Computed values

At the B3LYP level, cubic gadolinium oxide shows a theoretical band gap of 5.5 eV. Measurements on it find a band gap of 5.3 eV (bixbyite).